Simulation summary

Q: What does ωB97M-V//r2SCAN+rVV10 give for the ligand transfer F* + SiCl2(CH3)2 → Cl* + SiFCl(CH3)2, which hands Cl to a top Sc atom (originally bonded to 6 F) on ScF₃ (100) facet at its site of sixfold coordination (in-plane supercell area: 1.62 nm2) (remark: not checked against measurements)?
A: The adsorption energy before reaction (negative if bound) is -0.98 eV.